Q: What does DFT (r2SCAN) give for calcite calcium carbonate (pressure: 5 GPa)?
A: The direction-averaged hole mass mh (harmonic mean) is 2.522 m0.